| compound | symmetry | method | result |
|---|---|---|---|
| rhombohedral Cs2Sn(IO3)6 | R-3 | r2SCAN meta-GGA | occupation n_5p per I atom 2.2; centre of gravity of the occupied I 5p states with respect to the top of the valence band -4.79 eV; occupation n_2p per O atom 5.0; centre of gravity of the occupied O 2p states with respect to the top of the valence band -2.06 eV |
| Zr6BBi2 | P-62m | r2SCAN meta-GGA | occupation n_4d per Zr atom 3.1; centre of gravity of the occupied Zr 4d states with respect to the Fermi energy -1.72 eV; occupation n_2p per B atom 2.6; centre of gravity of the occupied B 2p states with respect to the Fermi energy -2.33 eV; occupation n_6s per Bi atom 1.6; centre of gravity of the occupied Bi 6s states with respect to the Fermi energy -11.88 eV |
| C3H4N4Na2O7 | C2/c | r2SCAN+rVV10 | occupation n_2p per C atom 2.1; centre of gravity of the occupied C 2p states with respect to the top of the valence band -4.92 eV; occupation n_2p per O atom 4.7; centre of gravity of the occupied O 2p states with respect to the top of the valence band -3.82 eV; occupation n_2p per N atom 2.6; centre of gravity of the occupied N 2p states with respect to the top of the valence band -5.80 eV |
| tetragonal Ag4ZnIn | P4/mmm | r2SCAN meta-GGA | occupation n_4d per Ag atom 9.8; centre of gravity of the occupied Ag 4d states with respect to the Fermi energy -5.09 eV; occupation n_3d per Zn atom 10; centre of gravity of the occupied Zn 3d states with respect to the Fermi energy -7.76 eV; occupation n_5s per In atom 1.3; centre of gravity of the occupied In 5s states with respect to the Fermi energy -5.74 eV |